Compound	Symmetry	Case	Method	Average outward displacement of the defect's nearest neighbors [angstrom]	max. displacement of host atoms [angstrom]
TiPdNiGa	F-43m	neutral Ga vacancy (V_Ga), supercell size: 32 atoms	DFT (r2SCAN)	-0.088	0.159
Sc3PdAg3O8	C2/m	neutral Sc vacancy (site 2 of 2), 30-atom cell	DFT (r2SCAN)	0.197	0.308
BaAg2SiSTe3	P1	neutral Ag vacancy (V_Ag) (site 2 of 2), supercell size: 32 atoms	DFT (PBEsol)	-0.009	0.295
theta-Al2Cu	I4/mcm	neutral Al vacancy (V_Al), supercell size: 24 atoms	DFT (r2SCAN)	-0.022	0.131